[PBEsol] AuCu7Sn8 (space group P2/m), indium-on-tin substitution (InSn) (site 3 of 3), 1 in 16: density of states N(E) averaged over approximately EF ± 0.4 eV = 0.325 states/eV per atom